Computed values

HSE06 hybrid DFT gives C6H6ClCuNO3 in P-1 a theoretical band gap of 3.27 eV.
HSE06 hybrid DFT gives C5H2Cl2N4 in P212121 a theoretical band gap of 4.29 eV.
HSE06 hybrid DFT gives SrSnSiO5 in C2/c a theoretical band gap of 5.07 eV.
HSE06 hybrid DFT gives Ag3RhF7 (silver rhodium fluoride) in Cm a theoretical band gap of 0.24 eV.
HSE06 hybrid DFT gives KZnCrF6 (potassium zinc chromium fluoride) in P-31c a theoretical band gap of 5.98 eV.
GW (G₀W₀@r2SCAN) gives MnTiO3 (manganese titanium oxide) in R3c a theoretical band gap of 3.09 eV.
HSE06 hybrid DFT gives ZrRhP (zirconium rhodium phosphide) in P21/m a theoretical band gap of 0.00 eV.
r2SCAN meta-GGA predicts that CsAg(BF4)2 in R-3 has a theoretical band gap of 4.41 eV.
HSE06 hybrid DFT predicts that CsKZrCl6 (cesium potassium zirconium chloride) in P-31c has a theoretical band gap of 5.17 eV.
HSE06 hybrid DFT gives Sr2FeO3I in P4/nmm a theoretical band gap of 3.34 eV.
r2SCAN meta-GGA predicts that Y3CoC4 in P-1 has a theoretical band gap of 0.00 eV.
HSE06 hybrid DFT gives Ti4CSe5 in C2/m a theoretical band gap of 0.00 eV.